DFT results

RuCu2 (space group Immm) was studied in r2SCAN, where its mean density of states in a window of roughly ±0.2 eV centred on E_F equals 0.989 states/eV per atom, its average electron speed at the Fermi level equals 3.845 10⁵ m/s, its polarization-averaged intraband plasma energy equals 6.470 eV and its ρ_0λ averaged over transport directions equals 5.783 10⁻¹⁶ Ω m².